First-principles data

According to r2SCAN with half a core hole, an O atom (neighbours Ga at 1.89 Å (which has 6 O), In at 2.06 Å (5 O), In at 2.11 Å (5 O)) in amorphous ternary oxide containing indium and gallium in a mole ratio of 1 to 2 (defect-free, melt-quenched sample 3, broadened by 1 eV, energy scale aligned to the experimental peak of ZnO) (remark: such values missed their lab check; a learned potential made the glass) has an E_onset (O K-edge, σ = 0.25 Mb) of 531.68 eV, an O K-edge XAS centroid (528–548 eV) of 539.08 eV, a location of the 1st of 2 maxima in the O K-edge absorption cross-section of 533.2 eV and a photon energy of O K-edge absorption peak 2 of 2 of 539.7 eV.

According to r2SCAN-D4//ωB97X-D3(BJ), the gas-phase dissociative ionization e⁻ + NbF5(NCMe) → NbF4(NCMe) + F⁺ + 2 e⁻ (NCMe: acetonitrile) (remark: not checked against measurements) has a minimum energy thermochemically required for the reaction at 0 K of 23.03 eV.

According to DFT (r2SCAN), an In atom (bonded to 5 O; 3.80 Å from the defect) at interstitial H (charge -1; as H on metal; nearest metals In at 2.1 Å, In at 2.2 Å, In at 2.4 Å, In at 2.5 Å and In at 3.2 Å) in In2O3 in the amorphous phase (remark: such values missed their lab check, which had only other elements; a learned potential made the glass; usually not the lowest form at this charge; includes a lasting rearrangement of the glass) has a C_Q(¹¹⁵In) of -132 MHz and a quadrupolar asymmetry parameter η_Q of 0.40.

According to RPBE on rescaled r2SCAN geometries, the Ti_Ru-O_i pair in Ru (No. 194) (supercell of 96 sites, pair distance 3.13 Å, 2 shared host neighbours, O with 4 neighbouring Ru) (remark: not checked against measurements; may not be converged with the k-mesh) has a binding energy (positive for attraction) of 0.027 eV.

According to PBEsol ΔSCF on r2SCAN+rVV10 geometries, a W atom (in Cl3W; bonded to 3 Cl, and to 3 Pt of the surface) of the adsorbed product of the step WCl4* → WCl3* + Cl* (earlier: WCl5 dissociates at its bond to Cl) on bare Pt(111) (coverage 0.94 per nm²) (remark: its lab check passed, but had no case like this; the program warned about the relaxation's electronic state; its calibration, in a metal, may not carry over; the product may have lower forms; less sure for a transition metal in a compound) has a BE(W 4f7/2) relative to the Fermi edge with single-line experimental calibration of 32.98 eV.

According to binary-encounter-Bethe (BEB) theory on G0W0 levels//ωB97X-D3(BJ), gaseous V(NMe2)2 (name: bis(dimethylamido)vanadium) (remark: not checked against measurements) has a total electron-impact ionization cross section at 50 eV of 21.6 Å², a total electron-impact ionization cross section at 70 eV of 22.8 Å², a total electron-impact ionization cross section at 100 eV of 22.2 Å², a total electron-impact ionization cross section at 200 eV of 17.7 Å², a total electron-impact ionization cross section at 500 eV of 10.5 Å² and a total electron-impact ionization cross section at 1000 eV of 6.40 Å².

At the r2SCAN+rVV10 + transition-state theory with a kT/h prefactor level, an intact Si–O bond near the interface between SiO2 and 4H-SiC(11-20) (0.2 Å into the 4H-SiC from interface 1, total charge 0, reaction: Si-O + H2O → Si-OH + H-O) (remark: one path at one site in one model; may include a change elsewhere in the stack; not checked against measurements) shows a lg(k_f/s⁻¹), ZPE-corrected, at 125 °C of -30.8 and a lg(k_f/s⁻¹), ZPE-corrected, at 400 °C of -12.7.

According to PBEsol ΔSCF on r2SCAN+rVV10 geometries, an I atom (bonded to Hf, and to 2 Hf of the surface) of intact adsorbed HfI4 on bare monoclinic HfO2(-111) (coverage 0.76 per nm²) (remark: not checked against measurements) has a chemical shift ΔE_b of the iodine 3d5/2 binding energy relative to iodine bonded to hafnium in HfI4 vapour of -1.61 eV.

At the r2SCAN with a full core hole level, an O atom (neighbours Zn at 2.03 Å (which has 4 O), Zn at 2.08 Å (4 O), In at 2.09 Å (5 O), In at 2.17 Å (5 O); 3.36 Å from the defect) at an O vacancy (charge +2; the missing O was bonded to 3 In; nearest metals In at 2.0 Å, In at 2.3 Å, Zn at 3.3 Å, In at 3.3 Å and In at 3.6 Å) in amorphous ternary oxide containing indium and zinc in a mole ratio of 2 to 1 (remark: such values missed their lab check; a learned potential made the glass; the structure isn't a minimum in HSE06; includes a lasting rearrangement of the glass) shows an O K-edge XAS onset shift vs. the same atom in the defect-free structure of -0.24 eV and a shift in the center of gravity of the O K-edge absorption relative to the same atom without the defect of 0.42 eV.

At the rev-vdW-DF2 level, the reaction Al(C2H5)3Cl* + ZrCl3* → Al(C2H5)2Cl* + Zr(C2H5)Cl3* on Al-terminated D023-ZrAl3(110) (remark: this method puts whole depositions too far uphill) shows a reaction energy with each species adsorbed separately of -1.08 eV.

At the ωB97X-D3(BJ) level, gaseous WHEt5⁻ (doublet, rearranged, anion of: pentaethylhydridotungsten) shows a W-H distance (min.) of 1.759 angstrom and a W-C distance (min.) of 2.164 angstrom.

According to r2SCAN on r2SCAN+rVV10 geometries, the reaction P-O + HBr → P-Br + H-O of one molecule with one P-O bond in Si32P4O74 model of phosphosilicate glass with one phosphorus atom per eight silicon atoms (site-averaged over 3 representative bonds) (remark: the same calculation in r2SCAN+rVV10 missed its lab check on reaction energies; the glass is a bond-switching model) has a ΔE_r with respect to the isolated gas molecule and the empty glass host (exothermic if < 0) of 1.30 eV.

According to PBEsol ΔSCF on r2SCAN+rVV10 geometries, a Mo atom (in Cl3Mo; bonded to 3 Cl, and to 3 Ir of the surface) of the adsorbed product of the step MoCl4* → MoCl3* + Cl* (earlier: MoCl5 dissociates at its bond to Cl) on pristine Ir(111) (adsorbate coverage of 0.98 per nm²) (remark: not checked against measurements; the product may have lower forms; less sure for a transition metal in a compound) has a Mo 3d5/2 core-level shift vs. Mo bonded to 6 C in gaseous molybdenum hexacarbonyl (adsorbate-free surface work function added) of -0.58 eV.

According to PW6B95-D3(BJ)//ωB97X-D3(BJ), the gas-phase reaction Ru(C2H5)Cp(CO)2 + Si(OH)(OSiH3)3 → Ru(OSi(OSiH3)3)Cp(CO)2 + C2H6 (second reactant: a molecular model of a lone silanol; surface modeled: silica) (remark: not checked against measurements; a lower saddle may exist) has a H(TS) − ΣH(isolated starting reactants) at 298 K for step 1 of 2 on the singlet path of 118.1 kJ mol⁻¹.

At the DFT (r2SCAN) level, oxygen on the antimony sublattice at the Sb-core 30° Shockley partial dislocation in AlSb (No. 216) (Burgers vector 1/6⟨112⟩, line along ⟨110⟩, glide plane (111), core structure: glide set, with its core atoms paired along the line, one defect per 17.5 Å of line) (remark: this method missed its lab check in Si; includes the potential of a charged line, which depends on the cell) shows an E_b to the dislocation (q = -1, E_b > 0 attractive) of 1.95 eV.

According to DFT (r2SCAN), vacancy-mediated migration of Li in Hf (No. 194) (replacing hafnium, with a hafnium-site vacancy as its partner) has a Li magnetic moment in the lowest-energy configuration of 0 μB, a defect-induced volume change upon relaxation, lowest-energy state of -12.0 Å3 and a shortest Li–Hf interatomic distance in the most stable configuration of 3.10 angstrom.